hybrid DFT (HSE06) gives a neutral In-on-Ag antisite in Sc4Ag2InAl (R-3m) (32-atom cell, from the pure elements) (remark: doubtful: it includes the strain energy of another functional's geometry) an E_f of -0.2 eV.

BEEF-vdW gives neutral H(i) in ReMo3S4Se4 (Pmm2) (24-atom simulation cell, with respect to the elemental phases) (remark: doubtful: it includes the strain energy of another functional's geometry) an E_f of 1.5 eV.